First-principles data

Compound  Symmetry  Case  Functional  Density of states within about 0.4 eV of the Fermi level [states/eV per atom]
SnSi2CGe2  Imm2, orthorhombic  -  PBE  0.204
Ti4AlInN2  P-6m2, hexagonal  (1+1) SL  rSCAN  0.457
PdNiSi2  Pmn21, orthorhombic  -  PBE  0.294
HfTiGe2Si2  F222  1 + 1 superlattice  LDA  0.360
Hf2TaNbC2N2  R3m  1 + 1 superlattice  r2SCAN  0.297
CoNiSi4  P4/mmm, tetragonal  (1+1) SL  LDA  0.181
NiB  Pnma  -  PBE  0.408
MoWSi2C4  P3m1, trigonal  (2+2) SL  PBE  0.421